HISS gives the (110) surface of Ba4CaAg (P4/mmm) (11.6 Å film) (remark: doubtful: it includes the strain energy of another functional's geometry) a γ_surf of 0.32 J/m^2.
HSE06 gives Lu substituting for Y in CaY2Al9 (R-3m) (1 in 8) a mean density of states in a window of roughly ±0.4 eV centred on EF of 0.366 states/eV per atom.
LDA gives a neutral Ge-site vacancy (V_{Ge}) in Ge3Ir2Ti3 (No. 189) (24-atom supercell) (remark: doubtful: the average over energy may be far from the value at the Fermi level itself, and can even change the other way) a mean density of states in a window of roughly ±0.4 eV centred on EF of 0.699 states/eV per atom.
SCAN+rVV10 predicts that Fe13Ge3 (Pm-3m) has a mean density of states in a window of roughly ±0.4 eV centred on EF of 0.674 states/eV per atom, a spin polarisation near the Fermi level of -44.96 % and a highest spin magnetic moment among all atomic sites of 2.746 μB.
MACE-MPA-0 (machine-learned potential) gives W at the Mo position (W_{Mo}) (site 1 of 2) in C7Mo2NbTa4 (No. 8) (substitution level 1/6) a ΔE_sub of 0.13 eV.
LDA predicts that the (100) surface of Hf4AlP (I422) (9.8 Å film) (remark: doubtful: it includes the strain energy of another functional's geometry) has a γ_surf of 2.68 J/m^2.
PBEsol predicts that Te substituting for W in tetragonal WO3 (P4/ncc) (1 in 8) (remark: doubtful) has a ΔE_sub of 5.86 eV.
PBEsol gives a neutral Sr vacancy in Sr3SbBr3 (Pm-3m) (28-atom cell, from the pure elements) a formation enthalpy of 4.61 eV.
SG4 predicts that As substituting for Sb (site 2 of 3) in La2Pd3AuSb4 (C222) (1 in 12) has a ΔE_sub of -0.12 eV.
HSE06 predicts that Cu2MgY2 (No. 127) (remark: doubtful) has a mean density of states in a window of roughly ±0.2 eV centred on EF of 0.812 states/eV per atom.
PBEsol predicts that CoCu4S7Si2 (No. 5) (remark: not the ground state) has a mean atomic volume of 17.0 Å³ per atom.
r2SCAN gives a neutral Sc-site vacancy (V_{Sc}) in Pt9Sc2Y (No. 123) (24-atom supercell) a mean radial displacement of the defect's first coordination shell (positive outward) of -0.050 angstrom and a maximum displacement of a host atom from its unrelaxed position of 0.107 angstrom.
BEEF-vdW predicts that Sb2TeZn (No. 160) has a computed energy gap between occupied and unoccupied states of 0.169 eV.
optB88-vdW predicts that neutral Ir on the Ru site (Ir_{Ru}) in IrRuSnTi (No. 119) (32-atom supercell) has a mean density of states in a window of roughly ±0.4 eV centred on EF of 0.380 states/eV per atom.
HSE12s gives a Pd4W(10-11) slab (No. 166) (film thickness 4.8 Å) a work function of 4.74 eV.
EAM (force field) predicts that Ni5Pd3 (No. 65) has a GH of 50.19 GPa, an isotropic Young's modulus in the Voigt–Reuss–Hill (VRH) scheme of 135.2 GPa, a highest phonon frequency at q = 0 for the cell used in the calculation of 265.5 cm^-1, a ν (Hill average) of 0.347, a speed of sound (longitudinal, polycrystalline) of 4.607 km s⁻¹ and a polycrystalline transverse sound velocity of 2.230 km s⁻¹.
r2SCAN gives Hf substituting for Sc in Mg3Sc3Rh2 (P-62m) (1 in 9) a mean density of states in a window of roughly ±0.4 eV centred on EF of 0.670 states/eV per atom.
PBEsol predicts that a Ga2GeSr2(001) slab (No. 12) (film thickness 10.5 Å) has a work function of 2.74 eV.
HSE06 gives a Be6NiZn(11-20) slab (No. 166) (film thickness 3.7 Å) a work function of 4.99 eV.
LDA predicts that an IS2SbSr(010) slab (No. 11) (film thickness 15.7 Å) has an ionisation energy of 5.40 eV.
BEEF-vdW predicts that CNTaTi (No. 160) has a computed energy band gap of 0.00 eV.
r2SCAN+rVV10 predicts that neutral Zr on the Pd site (Zr_{Pd}) in Co4PdZr (No. 216) (pure-element reservoirs, 24-atom supercell) has a formation enthalpy of -0.71 eV.
HSE06 gives a Ga3Ti2(110) slab (No. 83) (film thickness 13.2 Å) a computed energy band gap of 0.00 eV.
PBEsol predicts that La5O12PbSi (No. 5) has a mean atomic volume of 15.1 Å³ per atom.